An O atom (bonded to 2 In and 1 Ga at 1.82 to 2.15 Å) (the higher in coupling of 2 such) in amorphous In-Ga-O with In:Ga = 1:2 (pristine, quenched model 2) was studied in HSE06 on r²SCAN geometries (remark: such values missed their lab check; a learned potential made the glass), where its oxygen-17 quadrupolar coupling C_Q equals 4.96 MHz. An O atom (bonded to 2 In and 2 Zn; 3.14 Å from the defect) at an O vacancy (charge 0; the missing O was bonded to 2 In and 2 Zn; nearest metals In at 2.0 Å, In at 2.2 Å, Zn at 2.6 Å, Zn at 3.1 Å and In at 3.7 Å) in a-In–Ga–Zn–O with cation ratio In:Ga:Zn = 2:1:2 was studied in LAK on r²SCAN geometries (remark: such values missed their lab check; a learned potential made the glass; it may ionize in a larger cell), where its oxygen-17 quadrupolar coupling C_Q equals 2.05 MHz. An O atom (neighbours Ga at 1.91 Å (which has 4 O), Zn at 2.03 Å (4 O), In at 2.11 Å (4 O), In at 2.22 Å (5 O); 2.43 Å from the defect) at an O vacancy (charge +2; the missing O was bonded to 2 In, 1 Ga and 1 Zn; nearest metals In at 2.0 Å, Zn at 2.3 Å, Ga at 2.3 Å, In at 2.7 Å and In at 3.4 Å) in a-In–Ga–Zn–O with cation ratio In:Ga:Zn = 4:2:3 was studied in r2SCAN (remark: such values missed their lab check; a learned potential made the glass; the structure isn't a minimum in HSE06; the sign means little, as η is near 1), where its oxygen-17 quadrupolar coupling C_Q equals -1.45 MHz and its EFG tensor asymmetry equals 0.96. An O atom (bonded to 2 Ga and 1 Zn; 2.65 Å from the defect) at interstitial H (charge -1; as a hydroxyl; nearest metals Zn at 2.4 Å, Zn at 2.4 Å, Zn at 2.5 Å, Ga at 2.8 Å and In at 3.0 Å) in a-In–Ga–Zn–O with cation ratio In:Ga:Zn = 1:1:2 was studied in HSE06 on r²SCAN geometries (remark: such values missed their lab check; a learned potential made the glass; it may ionize in a larger cell; metals trap two of the electrons, and in HSE06 such forms are almost never as stable as charge +1), where its oxygen-17 quadrupolar coupling C_Q equals -4.19 MHz. An O atom (bonded to 1 In, 1 Ga and 1 Zn at 1.80 to 2.10 Å) in amorphous form of InGaZnO4 (pristine, quenched model 8) was studied in r²SCAN with semicore states (remark: such values missed their lab check; a learned potential made the glass), where its oxygen-17 quadrupolar coupling C_Q equals 5.44 MHz. Within r2SCAN, an O atom (bonded to 1 In and 3 Zn at 1.94 to 2.13 Å) in a-In–Ga–Zn–O with cation ratio In:Ga:Zn = 2:1:3 (pristine, quenched model 2) (remark: such values missed their lab check; a learned potential made the glass) is found to have an oxygen-17 quadrupolar coupling C_Q of 1.72 MHz and an EFG tensor asymmetry of 0.56. Within r2SCAN, an O atom (bonded to 4 Ga; 3.90 Å from the defect) at interstitial H (charge -1; as H on metal; nearest metals Ga at 1.5 Å, Ga at 2.9 Å, Ga at 2.9 Å, Ga at 3.0 Å and Ga at 3.0 Å) in amorphous form of Ga2O3 (remark: such values missed their lab check; a learned potential made the glass; usually not the lowest form at this charge; includes a lasting rearrangement of the glass) is found to have an oxygen-17 quadrupolar coupling C_Q of -2.50 MHz and an EFG tensor asymmetry of 0.83. Within r²SCAN with semicore states, an O atom (bonded to 3 In and 1 Ga at 1.81 to 2.29 Å) in a-In–Ga–Zn–O with cation ratio In:Ga:Zn = 3:1:1 (pristine, quenched model 2) (remark: such values missed their lab check; a learned potential made the glass) is found to have an oxygen-17 quadrupolar coupling C_Q of -3.19 MHz. An O atom (bonded to 2 In and 1 Ga at 1.82 to 2.19 Å) in a-In–Ga–Zn–O with cation ratio In:Ga:Zn = 1:1:4 (pristine, quenched model 1) was studied in HSE06 on r²SCAN geometries (remark: such values missed their lab check; a learned potential made the glass), where its oxygen-17 quadrupolar coupling C_Q equals 4.46 MHz. An O atom (bonded to 1 Ga and 4 Zn; 3.95 Å from the defect) at an O vacancy holding one H (charge +1; as H on metal; the missing O was bonded to 1 Ga and 3 Zn; nearest metals Zn at 1.8 Å, Zn at 1.9 Å, Zn at 2.3 Å, Ga at 2.8 Å and Zn at 3.3 Å) in a-In–Ga–Zn–O with cation ratio In:Ga:Zn = 1:3:6 was studied in LAK on r²SCAN geometries (remark: such values missed their lab check; a learned potential made the glass), where its oxygen-17 quadrupolar coupling C_Q equals -2.58 MHz. Within r2SCAN, an O atom (neighbours Zn at 2.04 Å (which has 5 O), In at 2.06 Å (5 O), Zn at 2.15 Å (5 O), In at 2.21 Å (5 O); 2.55 Å from the defect) at interstitial H (charge -1; as H on metal; nearest metals In at 1.8 Å, Zn at 1.9 Å, In at 2.5 Å, In at 2.8 Å and Zn at 2.8 Å) in amorphous In-Zn-O with In:Zn = 1:1 (remark: such values missed their lab check; a learned potential made the glass; usually not the lowest form at this charge; the sign means little, as η is near 1) is found to have an oxygen-17 quadrupolar coupling C_Q of 2.34 MHz and an EFG tensor asymmetry of 0.97. Within HSE06 on r²SCAN geometries, an O atom (bonded to 2 In and 1 Zn; to 1 In and 2 Zn without the defect; 2.67 Å from the defect) at interstitial H (charge -1; as H on metal; nearest metals Zn at 1.7 Å, In at 1.9 Å, In at 2.9 Å, Zn at 3.1 Å and In at 3.5 Å) in a-In–Ga–Zn–O with cation ratio In:Ga:Zn = 5:1:3 (remark: such values missed their lab check; a learned potential made the glass; usually not the lowest form at this charge; includes a lasting rearrangement of the glass) is found to have an oxygen-17 quadrupolar coupling C_Q of 4.79 MHz. An O atom (bonded to 1 In and 2 Ga; 2.97 Å from the defect) at interstitial H (charge +1; as a hydroxyl; nearest metals Ga at 2.4 Å, Ga at 2.5 Å, In at 2.7 Å, Ga at 2.8 Å and Ga at 3.0 Å) in amorphous In-Ga-O with In:Ga = 1:5 was studied in LAK on r²SCAN geometries (remark: such values missed their lab check; a learned potential made the glass), where its oxygen-17 quadrupolar coupling C_Q equals 5.13 MHz. Within r2SCAN, an O atom (bonded to 4 Ga; to 2 Ga without the defect; 3.82 Å from the defect) at interstitial H (charge -1; as H on metal; nearest metals Ga at 1.6 Å, Ga at 1.9 Å, Ga at 2.6 Å, Zn at 2.7 Å and Zn at 3.2 Å) in amorphous Ga-Zn oxide (Ga:Zn = 2:1) (remark: such values missed their lab check; a learned potential made the glass; usually not the lowest form at this charge) is found to have an oxygen-17 quadrupolar coupling C_Q of 3.32 MHz and an EFG tensor asymmetry of 0.59. Within LAK on r²SCAN geometries, an O atom (bonded to 2 In, 1 Ga and 1 Zn; 2.62 Å from the defect) at interstitial H (charge -1; as H on metal; nearest metals Zn at 1.8 Å, In at 1.8 Å, Ga at 2.5 Å, Ga at 3.1 Å and In at 3.2 Å) in a-In–Ga–Zn–O with cation ratio In:Ga:Zn = 2:2:1 (remark: such values missed their lab check; a learned potential made the glass; usually not the lowest form at this charge; the sign means little, as η is near 1) is found to have an oxygen-17 quadrupolar coupling C_Q of 2.45 MHz. Within r2SCAN, an O atom (bonded to 4 In; 3.97 Å from the defect) at interstitial H (charge -1; as H on metal; nearest metals In at 1.9 Å, In at 2.0 Å, In at 2.9 Å, In at 3.1 Å and In at 3.1 Å) in amorphous In2O3 (remark: such values missed their lab check; a learned potential made the glass; usually not the lowest form at this charge) is found to have an oxygen-17 quadrupolar coupling C_Q of -1.64 MHz and an EFG tensor asymmetry of 0.49.